Task: estimate the r²SCAN+rVV10 result for GeSb2Br2 (P-3m1).
Answer: formation enthalpy -0.29 eV atom⁻¹

Task: estimate the r²SCAN result for Ti6AlO3 (R-3m).
Answer: formation enthalpy -1.79 eV atom⁻¹